DFT results

- YScGaN3 [P3m1]: PET-OMat-S (machine-learned potential) atomic volume 12.0 Å³ per atom
- Zr-Sn compound Zr<sub>3</sub>Sn [Fm-3m, #225], +4.5% [111] uniaxial strain, lateral dimensions fixed: PBEsol (remark: without LO-TO splitting) highest-frequency Γ mode without LO–TO splitting 180 cm-1